First-principles data

formula; system; theory; remark; result
noncrystalline SiO2 surface with 4.1 OH per 100 Å²; "etch step (*O)2SiF2 + COF2(g) → (*O)SiF3 + *OCOF (COF2 breaking the Si-O back bond; once the site has reacted with 1 HF), Si site with initial bond lengths Si-F 1.57, 1.58 Å and Si-O 1.59, 1.61 Å, breaking the 1.61 Å bond, 1.45 nm² cell"; rev-vdW-DF2//r²SCAN+rVV10; "r2SCAN+rVV10 missed its lab check on barriers; one patch of a glass that a learned potential made; one site of one small amorphous model; the surface is metastable, as it has a lower form"; "activation energy E_a with respect to the adsorbed reactant state 1.79 eV; transition-state energy minus the sum of the isolated reactant energies 1.28 eV; E_a (reverse) 1.79 eV"
otherwise Cl-covered Si(001)-2×1; reaction PH2C(CH3)3(g) → PHC(CH3)3* + H* (dissociative adsorption) at the two atoms of one dimer (bare Si and bare Si), 2.36 nm² cell; HSE06-D3(BJ)//r²SCAN+rVV10 with a ωB97M-V cluster correction; r2SCAN+rVV10 missed its lab check on barriers; "energy barrier measured from the adsorbed state 1.28 eV; ΔE‡ measured from the infinitely separated reactants -0.82 eV; energy barrier of the reverse step 1.58 eV"
amorphous Si3N4 with surface densities of 4.3 NH2 and 4.3 NH per nm²; reaction NH2* + EtOH → OEt* + NH3 (EtOH = ethanol), 1.16 nm² surface unit cell; r²SCAN+rVV10; "this method missed its lab check on barriers; its edge-sharing tetrahedra may be unusually reactive; one patch of a glass that a learned potential made; the slab has a lower form"; "reaction barrier from the adsorbed state 1.58 eV; transition-state level, with the zero of energy at the separated reactants 0.70 eV"
amorphous Al2O3 with 7.2 OH per nm²; "reaction iPrOH → OiPr* + H* (by O-H scission; iPrOH = isopropanol), 1.11 nm² cell"; rev-vdW-DF2//r²SCAN+rVV10; "r2SCAN+rVV10 missed its lab check on barriers; one patch of a glass that a learned potential made; the slab has a lower form"; "reaction barrier from the adsorbed state 0.56 eV; transition-state level, with the zero of energy at the separated reactants -0.56 eV"
amorphous HfO2 with 6.7 OH per nm²; "reaction O-H* + MoCl5 → O-MoCl4* + HCl at a full inhibitor layer of 3-hexyne (bound by hexyne + H* → C6H11*; 2.5 per nm²), 1.19 nm² cell"; optB88-vdW//r²SCAN+rVV10; "not checked against measurements; an unconfirmed saddle; one patch of a glass that a learned potential made; the adsorbed precursor is ionized, so this holds only at about one per cell"; reaction barrier from the adsorbed state 0.96 eV
bare (100) face of TiN; "reaction [C4H10O3P]* + Ru(tmm)(CO)3 → [C4H10O3P]Ru(tmm)(CO)2* + CO (Ru(tmm)(CO)3 = tricarbonyl(trimethylenemethane)ruthenium) at a full inhibitor layer of butylphosphonic acid (bound by BuPO3H2 → PC4H10O3* + ½ H2; 5.6 per nm²), 1.78 nm² surface unit cell"; rev-vdW-DF2//r²SCAN+rVV10; "not checked against measurements; from a constrained structure, not a true saddle; its electronic state is in doubt"; reaction barrier from the adsorbed state 9.47 eV
otherwise chlorine-covered silicon (001)-(2×1) surface; reaction Cl* + H* → HCl(g) (recombinative desorption) at the two atoms of one dimer (Ge-Cl and Ge-H), surface cell area 2.36 nm²; rev-vdW-DF2//r²SCAN+rVV10; r2SCAN+rVV10 missed its lab check on barriers; "activation energy 1.47 eV; activation energy of the reverse reaction starting from the adsorbed products 0.13 eV; overall activation energy, largest rise from any state to a later one, with desorption included 1.75 eV"
clean Cu(111) surface; reaction SiMe2(C2H4CF3)(NMe2) → SiMe2(C2H4CF3)* + NMe2* (SiMe2(C2H4CF3)(NMe2) = (dimethylamino)dimethyl(3,3,3-trifluoropropyl)silane), 0.88 nm² surface unit cell; rev-vdW-DF2//r²SCAN+rVV10; "r2SCAN+rVV10 missed its lab check on barriers; crowded by its periodic images"; "reaction barrier from the adsorbed state 1.80 eV; transition-state level, with the zero of energy at the separated reactants 1.02 eV"
otherwise H-covered 4H-SiC(0001) with bilayer steps; reaction AlCl3(g) → AlCl2* + Cl* (dissociative adsorption) at two neighbouring atoms of a step's edge (bare C and bare C), 2.62 nm² cell; RPBE//r²SCAN+rVV10; "r2SCAN+rVV10 missed its lab check on barriers; a higher saddle may lie on the way; a spin crossing wasn't calculated; the saddle covers only a later part of the step"; "E_a (relative to the path's starting point) 0.23 eV; ΔE‡ measured from the infinitely separated reactants -0.44 eV; energy barrier of the reverse step 0.05 eV"
bare Co(0001); reaction MoCp2H2 → MoH(C5H5)2* + H* (MoCp2H2 = bis(cyclopentadienyl)dihydridomolybdenum), 0.84 nm² cell; rev-vdW-DF2//r²SCAN+rVV10; "r2SCAN+rVV10 missed its lab check on barriers; crowded by its periodic images; the adsorbed molecule has a nearly broken bond"; reaction barrier from the adsorbed state 0.35 eV